First-principles data

Q: What does LAK on r2SCAN geometries give for tantalum-doped α-Ga2O3 (R-3c), 6.25% Ga-site substitution, 2.6×10²¹ cm⁻³ (periodic neutral impurities, r2SCAN lattice of the undoped host, spin-orbit coupling neglected) (remark: not checked against measurements; dopant states pin the Fermi level, so the carrier count is an estimate)?
A: The band center of the lowest minority-spin Ta d-derived CB state above the valence-band maximum is 6.44 eV, the bottom of the lowest minority-spin Ta d level in the conduction band, above the valence band edge is 6.30 eV, the top of the lowest minority-spin Ta d level in the conduction band above the valence band edge is 6.54 eV, the electron filling of the lowest spin-minority Ta d-derived level in the conduction band is 0.0 % and the tantalum share of the lowest minority-spin Ta d band in the conduction band is 69 %.